Relaxed structures from a DFT study of interstitial Ni at the Ga core of the Frank partial of vacancy type in GaAs (F-43m)

They can include metastable forms and reference structures, such as a clean host or a free molecule. Learned potentials proposed many of the starting structures, and made any amorphous part.

The defect in the dipole's cell (As308Ga308Ni), relaxed in r2SCAN:
617
Lattice="21.3215 -21.2769 -1.8854 20.0624 21.2769 1.9412 0 0 16.0337" pbc="T T T"
Ga 26.287 -11.021 0.027
As 26.292 -8.557 0.034
Ga 28.535 -7.563 0
As 33.098 -7.544 0.002
Ga 7.858 -6.625 0.044
As 28.471 -5.13 0.017
Ga 24.03 -4.502 0.042
As 7.909 -4.157 0.032
Ga 10.274 -3.604 -0.03
Ga 3.344 -2.947 0.031
As 24.209 -2.074 0.047
Ga 26.532 -1.215 -0.004
As 3.487 -0.462 0.043
As 19.099 -18.326 0.092
Ga 21.488 -17.566 0.094
As 21.58 -15.102 0.073
Ga 23.938 -14.324 0.06
Ga 16.96 -14.059 0.077
As 23.968 -11.859 0.051
As 17.01 -11.6 0.071
Ga 19.356 -10.921 0.066
Ga 12.426 -10.379 0.078
As 19.389 -8.473 0.065
As 12.444 -7.926 0.091
Ga 21.713 -7.728 0.055
Ga 14.814 -7.372 0.061
Ga 35.267 -6.277 0.05
As 21.729 -5.283 0.057
As 14.849 -4.943 0.063
Ga 17.197 -4.317 0.071
Ga 30.617 -4.015 0.059
As 35.245 -3.74 0.067
Ga 37.609 -2.845 0.068
As 17.257 -1.901 0.095
Ga 19.575 -1.166 0.077
Ga 12.702 -0.587 0.097
As 37.692 -0.344 0.055
Ga 14.961 2.117 0.22
Ga 30.718 -1.633 0.67
As 12.605 1.742 0.874
Ga 9.471 7.556 1.783
As 7.353 6.184 1.938
As 14.094 7.645 1.921
As 9.528 10.009 1.875
As 16.305 11.022 1.949
Ga 11.705 11.264 1.885
Ga 27.448 -14.297 2.035
As 27.451 -11.8 2.041
Ga 29.657 -10.665 2.012
As 29.696 -8.221 2.031
Ga 25.151 -7.75 2.046
Ga 31.889 -7.08 2.041
As 31.89 -4.667 2.02
As 4.497 -3.825 2.033
Ga 6.886 -3.155 2.034
Ga 23.044 -1.246 2.048
As 7.165 -0.642 2.024
Ga 4.804 0.325 2.022
As 23.001 1.184 2.047
Ga 31.881 1.285 2.001
Ga 25.31 1.953 2.041
As 4.962 2.826 2.011
Ga 7.37 3.61 2.019
As 32.165 3.697 2.026
Ga 34.569 4.099 2.026
As 25.31 4.363 2.023
As 18.541 4.528 2.045
Ga 27.654 4.937 2.011
Ga 20.829 5.309 2.027
As 34.668 6.576 2.012
As 27.723 7.372 2.001
As 20.845 7.749 1.993
Ga 30.094 7.898 2.006
Ga 23.16 8.486 1.996
Ga 16.336 8.58 1.962
As 30.119 10.351 1.999
As 23.184 10.931 1.982
Ga 25.523 11.615 1.988
Ga 18.608 11.87 1.964
As 25.557 14.063 1.978
As 18.63 14.327 1.955
Ga 20.969 15.111 1.966
As 21.034 17.572 1.96
As 22.672 -18.399 2.103
Ga 17.944 -17.461 2.098
As 25.108 -15.144 2.068
As 18.065 -14.984 2.082
Ga 20.426 -14.257 2.08
As 20.481 -11.795 2.07
As 13.546 -11.306 2.072
Ga 22.816 -11.028 2.059
Ga 15.9 -10.691 2.076
As 22.843 -8.571 2.058
As 15.925 -8.244 2.076
Ga 18.274 -7.604 2.07
As 8.953 -7.547 2.056
Ga 11.303 -6.945 2.065
As 25.143 -5.301 2.054
As 18.303 -5.17 2.074
As 11.321 -4.463 2.071
Ga 20.619 -4.437 2.063
Ga 27.395 -4.373 2.066
Ga 13.732 -4.103 2.068
Ga 33.888 -3.14 2.051
As 20.722 -2.004 2.062
As 27.656 -1.952 2.121
As 13.71 -1.71 2.076
Ga 16.09 -1.07 2.083
As 34.019 -0.06 2.062
Ga 38.938 0.47 2.054
As 16.263 1.32 2.095
Ga 18.531 2.098 2.064
Ga 13.996 5.252 2.128
Ni 32.239 -1.458 2.521
As 11.57 4.739 2.534
Ga 29.871 -1.641 3.3
As 12.748 1.502 3.389
As 10.847 6.873 3.662
Ga 12.899 8.26 3.907
As 12.891 10.69 3.924
As 15.143 14.24 3.942
As 17.49 17.604 3.948
As 19.956 20.886 3.949
Ga 26.276 -11.02 4.05
As 12.445 -7.916 4.046
Ga 28.524 -7.539 4.043
Ga 30.662 -3.911 3.956
As 35.257 -3.763 4.037
Ga 3.345 -2.951 4.029
As 3.492 -0.467 4.001
Ga 1.153 0.405 3.996
As 30.562 0.574 3.986
Ga 15.046 2.111 4.03
As 8.551 2.619 4.046
As 35.622 3.1 4.043
Ga 3.741 3.657 3.997
As 28.731 4.124 4.041
As 21.919 4.458 4.037
Ga 24.226 5.196 4.042
Ga 17.434 5.348 4.047
As 31.2 7 4.03
Ga 33.572 7.514 4.023
As 24.271 7.628 4.001
As 17.438 7.781 3.987
Ga 26.609 8.286 3.986
Ga 19.734 8.591 3.997
As 26.637 10.721 3.986
As 19.745 11.04 3.975
Ga 29.008 11.272 4.001
Ga 15.126 11.761 3.952
Ga 22.071 11.804 3.982
As 22.113 14.261 3.972
Ga 24.466 14.979 3.983
Ga 17.457 15.132 3.956
Ga 19.86 18.408 3.957
As 19.104 -18.331 4.103
Ga 21.491 -17.571 4.108
As 21.579 -15.106 4.087
Ga 23.935 -14.328 4.077
Ga 16.941 -14.087 4.084
As 23.962 -11.861 4.066
As 16.999 -11.622 4.076
Ga 19.346 -10.934 4.074
Ga 12.431 -10.369 4.062
As 26.29 -8.554 4.053
As 19.381 -8.486 4.072
Ga 21.704 -7.74 4.064
As 33.103 -7.555 4.074
Ga 14.811 -7.353 4.086
Ga 7.85 -6.62 4.059
Ga 35.275 -6.291 4.064
As 21.715 -5.297 4.067
As 28.522 -5.121 4.068
As 14.839 -4.918 4.096
Ga 24.012 -4.516 4.065
Ga 17.192 -4.313 4.078
As 7.893 -4.149 4.064
Ga 37.61 -2.847 4.052
As 24.113 -2.087 4.085
As 17.257 -1.896 4.066
Ga 19.575 -1.159 4.053
Ga 26.399 -1.246 4.121
Ga 12.707 -0.781 4.135
As 37.693 -0.343 4.053
Ga 8.241 0.12 4.148
Ga 35.363 0.578 4.08
As 26.389 1.141 4.061
As 19.57 1.271 4.093
Ga 21.871 2.023 4.052
As 15.174 4.503 4.089
Ga 31.103 4.558 4.07
Ga 10.263 -3.628 4.177
Ga 11.027 3.091 4.252
As 10.348 -1.211 4.816
Ga 28.592 1.83 4.806
Ga 9.556 7.316 5.787
As 9.59 9.859 5.831
As 7.341 6.147 5.902
As 13.996 7.513 5.942
Ga 27.488 -14.306 6.048
As 27.482 -11.799 6.039
Ga 29.71 -10.672 5.954
As 29.768 -8.19 6.009
Ga 31.88 -6.792 6.02
As 31.886 -4.247 6.032
As 4.461 -3.84 6.042
Ga 34.078 -2.957 6.047
Ga 4.658 0.346 6.031
Ga 31.938 0.878 6.023
As 4.946 2.828 6
As 32.15 3.429 6.02
Ga 7.371 3.603 6.019
Ga 34.518 4.054 6.044
As 25.338 4.348 6.033
Ga 27.664 5.069 6.021
Ga 20.811 5.299 6.041
As 34.643 6.539 6.03
As 27.706 7.469 6.012
As 20.856 7.741 5.998
Ga 30.095 7.922 6.028
Ga 16.249 8.512 5.982
Ga 23.167 8.489 6.002
As 30.124 10.369 6.013
As 23.184 10.931 5.989
As 16.281 10.976 5.962
Ga 11.703 11.243 5.953
Ga 25.527 11.596 5.996
Ga 18.588 11.847 5.975
As 25.555 14.05 5.99
As 18.62 14.311 5.963
Ga 20.962 15.103 5.971
As 21.033 17.567 5.961
As 22.686 -18.397 6.115
Ga 17.929 -17.476 6.102
As 25.131 -15.14 6.077
As 18.054 -14.997 6.09
Ga 20.415 -14.265 6.087
As 20.473 -11.802 6.079
As 13.529 -11.296 6.079
Ga 22.807 -11.032 6.069
Ga 15.892 -10.715 6.08
As 22.835 -8.576 6.069
As 15.92 -8.271 6.078
Ga 25.143 -7.753 6.058
As 8.965 -7.551 6.063
Ga 18.265 -7.617 6.077
Ga 11.352 -7.074 6.078
As 25.147 -5.307 6.063
As 18.289 -5.184 6.08
As 11.406 -4.648 6.085
Ga 20.602 -4.45 6.071
Ga 27.401 -4.363 6.086
Ga 13.743 -4 6.102
Ga 6.828 -3.155 6.064
As 20.652 -2.017 6.076
As 27.718 -1.956 6.111
As 13.855 -1.557 6.141
Ga 22.961 -1.252 6.071
Ga 16.207 -1.028 6.085
As 6.917 -0.626 6.085
As 34.129 -0.329 6.054
Ga 38.952 0.463 6.058
As 22.944 1.176 6.058
As 16.061 1.373 6.136
Ga 25.227 1.916 6.054
Ga 18.394 2.114 6.08
As 18.511 4.54 6.07
Ga 13.901 5.066 6.076
As 12.107 3.427 6.387
As 10.38 -1.174 7.343
Ga 28.604 1.818 7.286
As 10.701 6.85 7.845
Ga 12.837 8.166 7.95
As 17.487 17.606 7.948
Ga 26.283 -11.033 8.048
Ga 28.537 -7.615 8.033
As 33.067 -7.451 8.037
As 7.908 -4.153 8.05
Ga 30.553 -3.862 8.048
Ga 10.273 -3.602 7.986
Ga 3.344 -2.947 8.046
Ga 29.512 -1.696 8.007
Ga 8.328 0.215 7.965
Ga 1.154 0.407 8.035
As 30.537 0.492 8.018
As 26.393 1.129 8.042
As 8.58 2.825 8.047
As 35.611 3.058 8.039
Ga 3.764 3.66 8.006
As 28.73 4.123 8.004
As 21.921 4.46 8.042
Ga 31.117 4.488 8.013
Ga 24.225 5.202 8.018
As 31.202 6.951 8.016
Ga 33.56 7.516 8.027
As 24.265 7.632 8.013
As 17.448 7.78 7.983
Ga 26.604 8.285 8.031
Ga 19.741 8.588 7.993
As 12.891 10.62 7.957
As 26.633 10.719 8.012
As 19.745 11.036 7.981
Ga 29.001 11.273 8.013
Ga 15.114 11.744 7.963
Ga 22.069 11.8 7.99
As 15.143 14.23 7.958
As 22.104 14.255 7.98
Ga 24.453 14.968 7.987
Ga 17.457 15.132 7.964
Ga 19.864 18.409 7.962
As 19.985 20.888 7.956
As 19.101 -18.331 8.107
Ga 21.488 -17.569 8.111
As 21.578 -15.107 8.09
Ga 23.935 -14.328 8.078
Ga 16.939 -14.088 8.094
As 23.965 -11.866 8.068
As 16.995 -11.624 8.088
Ga 19.342 -10.938 8.083
Ga 12.421 -10.384 8.094
As 26.288 -8.577 8.053
As 19.375 -8.489 8.081
As 12.439 -7.931 8.107
Ga 21.696 -7.744 8.073
Ga 14.809 -7.377 8.077
Ga 7.857 -6.62 8.06
Ga 35.272 -6.26 8.066
As 21.705 -5.302 8.074
As 28.524 -5.213 8.051
As 14.843 -4.947 8.079
Ga 24.004 -4.529 8.067
Ga 17.189 -4.321 8.085
As 35.283 -3.731 8.065
Ga 37.636 -2.843 8.071
As 24.075 -2.099 8.078
As 17.236 -1.904 8.106
Ga 26.354 -1.266 8.054
Ga 19.545 -1.164 8.087
Ga 12.705 -0.587 8.113
As 3.489 -0.463 8.059
As 37.707 -0.345 8.066
Ga 35.357 0.525 8.068
As 19.567 1.266 8.056
Ga 21.864 2.026 8.059
As 15.115 4.519 8.121
Ga 17.391 5.349 8.081
Ga 14.961 2.116 8.236
Ga 10.728 4.347 8.164
As 12.605 1.742 8.891
Ga 9.47 7.566 9.801
As 9.53 10.026 9.889
Ga 11.682 11.329 9.922
Ga 29.686 -10.63 10.031
As 29.765 -8.171 10.048
Ga 27.419 -4.365 10.045
As 31.899 -4.28 10.042
As 7.165 -0.642 10.041
Ga 4.805 0.327 10.039
Ga 31.862 0.99 10.038
Ga 25.301 1.958 10.047
As 4.963 2.827 10.028
As 32.149 3.48 10.031
Ga 7.371 3.613 10.036
Ga 34.531 4.044 10.039
As 25.299 4.366 10.038
Ga 27.643 4.935 10.03
Ga 20.828 5.31 10.046
As 7.354 6.189 9.956
As 34.644 6.532 10.029
As 27.72 7.37 10.017
As 14.102 7.637 9.952
As 20.844 7.749 10.011
Ga 30.095 7.884 10.018
Ga 23.157 8.49 10.014
Ga 16.342 8.579 9.984
As 30.116 10.341 10.013
As 23.183 10.934 9.999
As 16.31 11.021 9.972
Ga 25.521 11.617 10.004
Ga 18.612 11.87 9.982
As 25.556 14.065 9.995
As 18.632 14.328 9.972
Ga 20.971 15.112 9.983
As 21.034 17.572 9.973
As 22.673 -18.398 10.12
Ga 17.935 -17.477 10.11
As 25.112 -15.14 10.084
As 18.059 -14.997 10.098
Ga 20.42 -14.265 10.095
Ga 27.454 -14.285 10.052
As 20.476 -11.802 10.086
As 27.47 -11.785 10.057
As 13.541 -11.315 10.086
Ga 22.812 -11.033 10.074
Ga 15.894 -10.7 10.09
As 22.84 -8.576 10.072
As 15.918 -8.251 10.092
Ga 25.149 -7.752 10.058
Ga 18.265 -7.612 10.086
As 8.951 -7.546 10.07
Ga 11.302 -6.945 10.081
Ga 31.894 -6.79 10.051
As 25.157 -5.303 10.061
As 18.289 -5.177 10.09
As 11.32 -4.463 10.088
Ga 20.603 -4.445 10.079
Ga 13.73 -4.104 10.086
As 4.495 -3.824 10.05
Ga 6.885 -3.153 10.052
Ga 34.056 -2.931 10.06
As 20.662 -2.009 10.081
As 27.74 -1.94 10.06
As 13.708 -1.71 10.096
Ga 22.959 -1.237 10.068
Ga 16.087 -1.073 10.104
As 34.063 -0.299 10.058
Ga 38.95 0.465 10.067
As 22.987 1.19 10.063
As 16.262 1.316 10.112
Ga 18.528 2.097 10.084
As 18.541 4.527 10.063
Ga 13.999 5.247 10.153
As 11.57 4.744 10.556
As 12.748 1.503 11.405
As 10.846 6.883 11.679
Ga 12.895 8.276 11.921
As 12.888 10.712 11.936
Ga 28.514 -7.582 12.035
As 28.515 -5.189 12.044
Ga 30.561 -3.86 12.033
Ga 3.343 -2.95 12.048
As 3.493 -0.466 12.019
Ga 1.154 0.406 12.015
Ga 35.364 0.527 12.046
Ga 15.048 2.103 12.049
As 35.616 3.063 12.046
Ga 3.743 3.66 12.014
Ga 31.117 4.508 12.034
As 31.203 6.964 12.026
Ga 33.568 7.503 12.032
As 24.27 7.63 12.018
As 17.444 7.778 12.006
Ga 26.607 8.286 12.001
Ga 19.737 8.592 12.017
As 26.636 10.722 12.001
As 19.748 11.041 11.993
Ga 29.007 11.274 12.011
Ga 15.128 11.772 11.97
Ga 22.072 11.806 12.001
As 15.143 14.251 11.96
As 22.114 14.263 11.99
Ga 24.466 14.98 12
Ga 17.461 15.135 11.973
As 17.497 17.605 11.965
Ga 19.865 18.407 11.975
As 19.965 20.885 11.965
As 19.1 -18.332 12.12
Ga 21.488 -17.572 12.125
As 21.576 -15.109 12.102
Ga 23.932 -14.332 12.092
Ga 16.948 -14.08 12.099
As 23.958 -11.868 12.081
As 17.001 -11.619 12.092
Ga 26.271 -11.032 12.061
Ga 19.347 -10.934 12.09
Ga 12.432 -10.368 12.075
As 26.28 -8.574 12.063
As 19.378 -8.487 12.088
As 12.445 -7.916 12.062
Ga 21.7 -7.744 12.077
As 33.076 -7.473 12.056
Ga 14.811 -7.353 12.103
Ga 7.851 -6.621 12.076
Ga 35.274 -6.262 12.076
As 21.706 -5.302 12.078
As 14.838 -4.918 12.113
Ga 24.003 -4.53 12.06
Ga 17.191 -4.314 12.098
As 7.893 -4.149 12.08
As 35.28 -3.732 12.064
Ga 37.634 -2.842 12.081
As 24.068 -2.1 12.056
As 17.251 -1.898 12.094
Ga 26.34 -1.267 12.067
Ga 19.566 -1.159 12.089
As 37.709 -0.345 12.068
As 30.544 0.506 12.061
As 26.387 1.127 12.05
As 19.567 1.271 12.114
Ga 21.867 2.024 12.071
As 8.55 2.62 12.064
As 28.733 4.124 12.052
As 15.181 4.492 12.108
As 21.918 4.459 12.057
Ga 24.224 5.199 12.059
Ga 17.438 5.346 12.066
Ga 10.263 -3.628 12.195
Ga 29.543 -1.692 12.153
Ga 12.707 -0.781 12.155
Ga 8.241 0.12 12.166
Ga 11.026 3.091 12.269
As 10.349 -1.21 12.835
Ga 28.603 1.823 12.779
Ga 9.555 7.325 13.804
As 7.342 6.152 13.919
As 14.001 7.507 13.944
As 9.593 9.875 13.854
Ga 11.683 11.299 13.942
Ga 29.708 -10.671 13.981
As 29.758 -8.188 14.023
Ga 27.387 -4.358 14.013
As 31.893 -4.288 14.04
As 27.715 -1.954 13.978
Ga 4.658 0.347 14.049
Ga 31.975 0.961 14.023
Ga 25.233 1.912 14.046
As 4.945 2.829 14.018
As 32.171 3.483 14.028
Ga 7.37 3.605 14.035
Ga 34.54 4.067 14.042
As 25.346 4.345 14.043
Ga 27.672 5.07 14.037
As 34.653 6.548 14.04
As 27.707 7.469 14.025
As 20.859 7.741 14.017
Ga 30.096 7.923 14.017
Ga 16.251 8.513 13.997
Ga 23.17 8.488 14.021
As 30.125 10.37 14.017
As 23.185 10.931 14.007
As 16.283 10.977 13.976
Ga 25.528 11.596 14.012
Ga 18.589 11.849 13.992
As 25.556 14.05 14.007
As 18.621 14.313 13.981
Ga 20.962 15.105 13.99
As 21.031 17.568 13.983
As 22.684 -18.396 14.132
Ga 17.933 -17.468 14.119
As 25.13 -15.14 14.093
As 18.059 -14.988 14.107
Ga 20.419 -14.261 14.104
Ga 27.487 -14.306 14.066
As 20.476 -11.798 14.095
As 27.481 -11.799 14.054
As 13.537 -11.283 14.094
Ga 22.809 -11.03 14.085
Ga 15.9 -10.704 14.096
As 22.837 -8.574 14.081
As 15.927 -8.262 14.095
Ga 25.143 -7.751 14.066
As 8.967 -7.554 14.078
Ga 18.272 -7.609 14.094
Ga 11.353 -7.075 14.094
Ga 31.884 -6.825 14.062
As 25.14 -5.305 14.064
As 18.298 -5.177 14.098
As 11.406 -4.648 14.102
Ga 20.613 -4.445 14.088
Ga 13.743 -3.999 14.12
As 4.461 -3.84 14.059
Ga 6.828 -3.156 14.082
Ga 34.068 -2.96 14.072
As 20.684 -2.013 14.099
Ga 23.007 -1.257 14.095
Ga 16.209 -1.03 14.113
As 6.917 -0.627 14.102
As 34.123 -0.324 14.051
Ga 38.949 0.463 14.08
As 22.952 1.173 14.071
Ga 18.396 2.112 14.102
As 18.514 4.538 14.091
Ga 13.902 5.06 14.087
Ga 20.814 5.298 14.062
As 13.856 -1.556 14.163
As 16.064 1.371 14.157
As 12.108 3.422 14.403
Ga 28.589 1.832 15.249
As 10.379 -1.175 15.361
As 10.702 6.848 15.857
Ga 12.837 8.167 15.941
As 12.891 10.621 15.927
Ga 8.328 0.214 15.981
Ga 35.35 0.545 16.04
As 30.608 0.648 16.029
Ga 3.763 3.661 16.023
As 28.745 4.126 16.019
Ga 31.117 4.562 16.002
Ga 24.233 5.194 16.033
As 31.203 7.005 16.02
Ga 33.572 7.532 16.037
As 24.27 7.626 16.03
As 17.448 7.781 15.999
Ga 26.608 8.285 16.046
Ga 19.741 8.589 16.01
As 26.634 10.718 16.028
As 19.745 11.037 15.998
Ga 29.003 11.269 16.025
Ga 15.112 11.749 15.971
Ga 22.07 11.8 16.007
As 15.139 14.238 15.967
As 22.104 14.255 15.998
Ga 24.453 14.968 16.004
Ga 17.455 15.133 15.981
As 17.484 17.608 15.982
Ga 19.862 18.41 15.987
As 19.983 20.889 15.976
Ga 1.151 0.408 16.054
As 26.405 1.161 16.051
As 19.578 1.264 16.075
Ga 21.876 2.021 16.077
As 8.579 2.825 16.063
As 35.612 3.079 16.053
As 15.115 4.52 16.134
As 21.928 4.456 16.06
Ga 17.39 5.351 16.097
Ga 10.728 4.345 16.176
